Calculated properties

- Y2Au2Si3 (space group Cmcm): r²SCAN ⟨ε2^inter⟩ (800–2500 nm) 29
- Ag1 Mg2 Pd1 (space group P4/mmm, no. 123): r²SCAN ⟨ε2^inter⟩ (800–2500 nm) 15
- Ba1 Pd1 Si2 (space group Pmmn, no. 59): r²SCAN ⟨ε2^inter⟩ (800–2500 nm) 11
- Sc3Ir4Si4 (space group Immm): r²SCAN ⟨ε2^inter⟩ (800–2500 nm) 27
- Al3 Mg2 Ni2 (space group C2/m, no. 12): r²SCAN ⟨ε2^inter⟩ (800–2500 nm) 28
- B1 Cu5 Pt2 (space group Pbam, no. 55): r²SCAN ⟨ε2^inter⟩ (800–2500 nm) 28
- Mo2 Rh1 Ta6 (space group C2/m, no. 12): r²SCAN ⟨ε2^inter⟩ (800–2500 nm) 42
- Ga1 Ru6 Ta5 (space group Immm, no. 71): r²SCAN ⟨ε2^inter⟩ (800–2500 nm) 30